Computed values

At the vdW-DF3-opt1 level, Ba6ZrSe6S2 (I4/mmm) shows a formation energy referenced to the Fm-3m phases of Ba6ZrS8 and Ba6ZrSe8 of 8.937 meV/atom.